| Crystal | Space group | Case | lab value | Theory | Result |
|---|---|---|---|---|---|
| gallium(III) nitride | - | temperature: 300 | thermal conductivity = 200 W/(m K) (single crystal, 1e+18 carriers per cm³, in the basal plane, 298 K, n-type, laser flash) | HSE06 | largest eigenvalue of the κl tensor at 300 K (HSE06 + BTE) 237.38 W/m-K; direction-averaged LTC in the isotopically pure limit at 300 K (phonon BTE at the HSE06 level) 320.43 W/m-K; proportion of heat-carrying phonon scattering due to 4-phonon interactions at 300 K (Peierls-Boltzmann equation, HSE06 hybrid functional) 5.5 %; HSE06 BTE mean free path Λ50 at 50% thermal conductivity accumulation at 300 K 354.1 nm; κph(300 K) along a from HSE06 Boltzmann transport calculations 237.38 W/m-K; lattice thermal conductivity along the b axis at 300 K from the Boltzmann transport equation with HSE06 237.38 W/m-K |
| AgAuO2 | C2/m, no. 12 | - | - | an optimally tuned hybrid (PBE-based) | tuned short-range exact-exchange mixing parameter 38.0 %; WF spread Ω for the orbital used to tune the hybrid 0.88 Å² |
| zinc silicate-III | - | - | - | Boltzmann equation in r²SCAN | relative coherence contribution to the lattice thermal conductivity at 300 K (BTE, r2SCAN) 1.89 %; lattice thermal conductivity anisotropy ratio κ_max/κ_min at 300 K (BTE, r2SCAN) 1.46; minimum principal component of κph(300 K) from the BTE at the r²SCAN level 8.86 W/m-K; mean ratio of phonon line width to phonon frequency at 300 K (DFT-BTE, r2SCAN) 1.25 %; lattice thermal conductivity (κxx + κyy + κzz)/3 at 300 K (r2SCAN, BTE) 11.54 W/m-K; isotropically averaged lattice contribution to the thermal conductivity for a crystallite size of 20 nm at 300 K (DFT, r2SCAN) 2.83 W/m-K |
| CdZnTeS | R3m, no. 160 | start: r²SCAN | - | GW (G₀W₀@r²SCAN) | calculated energy gap 1.8 eV |
| Ge2Te3 | C2, no. 5 | - | - | r²SCAN+rVV10 | shear modulus μ 9 GPa; Young modulus 23 GPa |
| YMoN3 | C2/c, no. 15 | - | - | HSE06, on the structure from r²SCAN | ε∞ (HSE06) 6.69 |
| AgCu6VMo5O24 | P1, no. 1 | - | - | r²SCAN+U | calculated Kane parameter Ep for the transition across the lowest direct bandgap 0.03 eV; calculated optical absorption edge minus bandgap 0.02 eV; Δn(589 nm) 0.174; index of refraction at 589 nm 2.42 |
| Ca3MgSe4 | P4/mmm, no. 123 | - | - | HSE06 | calculated energy gap 3.0 eV |